BaAu5 in P6/mmm, hexagonal, Ca_Ba center, on 1 of 6 sublattice sites | r2SCAN | ⟨d⟩ from the doped site to its 18 NNs: 3.532 Å | per-atom volume change ΔV/V_0: -1.286 %